{"compound": "amorphous In-Ga-Zn oxide (In:Ga:Zn = 3:2:1)", "system": "In atom (with a share of the trapped electrons; neighbours O at 2.21, 2.24, 2.27, 2.37, 2.39 and 2.41 Å; nearest metal In at 2.86 Å; 3.55 Å from the defect) at an O vacancy holding one H (charge -1; as H on metal; the missing O was bonded to 2 In and 1 Zn; nearest metals In at 2.0 Å, Zn at 2.3 Å, In at 2.5 Å, Ga at 2.8 Å and Ga at 3.4 Å)", "method": "LAK ΔSCF on r2SCAN geometries", "remark": "not checked against measurements; a learned potential made the glass; it may ionize in a larger cell; metals trap two of the electrons, and in HSE06 such forms are almost never as stable as charge +1; without the cell's charged background, about 0.2 eV higher per unit of positive charge", "In 3d core-level binding energy shift relative to the In average in the defect-free film [eV]": -0.07}
{"compound": "amorphous InGaZnO4 of low density (4.75 g/cm³)", "system": "metal with a share of the trapped electrons at an O vacancy holding one H (charge -1; with two electrons trapped on metals)", "method": "HSE06 ΔSCF on r2SCAN geometries", "remark": "not checked against measurements; a learned potential made the glass; without the cell's charged background, about 0.2 eV higher per unit of positive charge; some sites may ionize in a larger cell; some sites aren't minima in HSE06; some sites include a lasting rearrangement of the glass; most sites are probably less stable than at charge +1", "ΔEB(In 3d) relative to the In average in the defect-free film (mean of 26 sites where the atom is In) [eV]": -0.67, "In 3d XPS binding-energy shift from the element's average in the defect-free film (lowest of 26 sites occupied by In) [eV]": -1.47, "maximum ΔEB(In 3d) over 26 In-occupied sites, referenced to the mean for In in the defect-free film [eV]": 0.11, "mean In 3d core-level binding-energy shift over the 5 sites bonded to 2 O (relative to the In mean in the defect-free film) [eV]": -0.30, "mean In 3d core-level binding-energy shift over the 9 sites bonded to 3 O (relative to the In mean in the defect-free film) [eV]": -0.73, "mean In 3d core-level binding-energy shift over the 11 sites bonded to 4 O (relative to the In mean in the defect-free film) [eV]": -0.82}
{"compound": "amorphous InGaZnO_x (In/Ga/Zn molar ratio 2/1/1)", "system": "In atom (with a share of the trapped electrons; neighbours O at 2.05, 2.13, 2.23 and 2.33 Å; nearest metal In at 2.72 Å; 5.37 Å from the defect) at interstitial H (charge -1; as a hydroxyl; nearest metals Zn at 2.5 Å, Zn at 2.6 Å, Ga at 2.7 Å, In at 2.8 Å and Ga at 3.0 Å)", "method": "LAK ΔSCF on r2SCAN geometries", "remark": "not checked against measurements; a learned potential made the glass; the structure isn't a minimum in HSE06; metals trap two of the electrons, and in HSE06 such forms are almost never as stable as charge +1; includes a lasting rearrangement of the glass; without the cell's charged background, about 0.2 eV higher per unit of positive charge", "In 3d core-level binding energy shift relative to the In average in the defect-free film [eV]": -0.26}
{"compound": "amorphous In-Ga-Zn oxide (In:Ga:Zn = 3:1:1)", "system": "In atom (neighbours O at 2.07, 2.10, 2.14, 2.18, 2.19 and 2.29 Å; nearest metal Ga at 3.06 Å), defect-free, quenched sample 1", "method": "HSE06 ΔSCF on r2SCAN geometries", "remark": "not checked against measurements; a learned potential made the glass", "In 3d core-level binding energy shift relative to the In average in the defect-free film [eV]": -0.37}